DFT results

1. Hf2Zr2O (P4/mmm): r2SCAN K_0 138 GPa